When orthorhombic CdZn3O4 (Amm2) (keeping the MgZn3O4 lattice) is calculated with WC, the directionally averaged hole effective mass (harmonic mean) is 0.292 m_0.